{"compound": "ZnCaBa", "system": "(110) film, about 11 Å thick, with La for the outermost Ba", "method": "HSE06", "E_vac − EF [eV]": 3.09}
{"compound": "Ni2Co5Fe7", "space_group": "P4/mmm, No. 123", "system": "aluminum atom occupying a cobalt lattice site (site 2 of 3), 20% Al", "method": "LDA", "near-Fermi-level density of states (DOS, window half-width ≈ 0.4 eV) [states/eV per atom]": 1.200, "spin polarization ratio near the Fermi energy [%]": -67.72, "total spin magnetic moment of the cell [μ_B]": 25.39, "highest spin magnetic moment among all atomic sites [μ_B]": 2.709}
{"compound": "Sn2NiPd9", "space_group": "P4/mmm, No. 123", "system": "aluminum atom occupying a tin lattice site, 1 in 4", "method": "PBEsol", "remark": "doubtful", "unit-cell parameter a [Å]": 3.928, "length of lattice vector c [Å]": 11.49, "average distance from the impurity site to the 12 nearest atoms [Å]": 2.749, "relative change in volume per atom [%]": -1.465}
{"compound": "Nb2BGe", "space_group": "P63/mmc", "system": "neutral Ge-on-B antisite, 32-atom cell, from the pure elements", "method": "SCAN", "remark": "doubtful: it includes the strain energy of another functional's geometry", "E_f [eV]": 2.20}
{"compound": "Ag2LaLiP2", "system": "(10-10) film, about 15 Å thick (on the ordered crystal's own axes), with Cu for the outermost Ag", "method": "HSE06", "ionization energy [eV]": 3.54}
{"compound": "Ca5Si2Bi", "space_group": "Fmmm, No. 69", "system": "neutral bismuth vacancy, 32-atom cell", "method": "LDA", "near-Fermi-level density of states (DOS, window half-width ≈ 0.4 eV) [states/eV per atom]": 0.417}
{"compound": "MgRb2HF3", "system": "(100) film, about 10 Å thick ({100} on the underlying tetragonal axes), with K for the outermost Rb", "method": "HSEsol", "calculated bandgap [eV]": 4.92}
{"compound": "NpCs2Br6(111) surface", "space_group": "Fm-3m, No. 225", "system": "19.0 Å film", "method": "HISS", "remark": "doubtful", "calculated bandgap [eV]": 4.04}